Formula; Symmetry; Functional; Result
NaSrU2N5; P4/mmm; r²SCAN; "crystallographic density Dx 7.83 g/cm^3; cohesive energy of the solid 5.32 eV per atom"
spinel ZnCo2O4; -; r2SCAN+U; mean atomic volume 9.4 Å³/atom
TaSbO4; Cc; at 0 K, r2SCAN; "maximum clamped Pockels coefficient r^S 59.06 pm/V; clamped (n³r)_max 816.5 pm/V; maximum clamped EO figure of merit n³r/εr (εr in the field direction) 8.92 pm/V"
TlIn3I2Br2; P21/m; r2SCAN+rVV10; average electron effective mass 0.25 mₑ